Within N12, MgLaCu2P2 in P-3m1 (remark: doubtful: it relaxed to a cell whose proportions differ from the given one's by over 8%) is found to have a N(E) within ~0.2 eV of EF of 0.323 states/eV per atom, a shear modulus (VRH average) of 54.14 GPa, a polycrystalline Young's modulus (Hill) of 138.5 GPa, a C11 of 210.1 GPa, a C12 of 73.08 GPa and a C13 of 74.24 GPa.
AgInSe₂ (silver indium diselenide) in R3̄m, No. 166 was studied in DFT-LDA, where its N(E) within ~0.2 eV of EF equals 0.362 states/eV per atom and its ⟨vF⟩ equals 4.238 10⁵ m/s.
Within HSE, Au₄Cu₂Ga in I4/mmm, No. 139 is found to have a N(E) within ~0.2 eV of EF of 0.229 states/eV per atom.
Within r²SCAN, TaVAl₂ in P4/mmm, No. 123 is found to have a N(E) within ~0.2 eV of EF of 0.542 states/eV per atom, a ⟨vF⟩ of 3.593 10⁵ m/s, a directionally averaged bare plasma frequency of 4.616 eV, a bare in-plane plasma frequency ωp,ab of 3.964 eV, a c-axis Drude plasma frequency of 5.700 eV and a ρ × λ (directional average) of 12.53 10⁻¹⁶ Ω m².